Simulation summary

We ran DFT (LDA) on GeClI (space group Pnma) and found that its hole mass (harmonic mean over directions) is 0.759 m_e.

In experiments on FeK2F5 (Pna21), the ordered moment is 3 μB (for Fe, neutron diffraction). When FeK2F5 (space group P4/mmm) is calculated with LDA+U, the largest spin moment on one atom is 4.263 μB.